Crystal; Space group; Functional; Atomic volume [A^3/atom]
In4TeSeS2; P3m1; PET-OMat-S+D3(BJ) (machine-learned potential); 29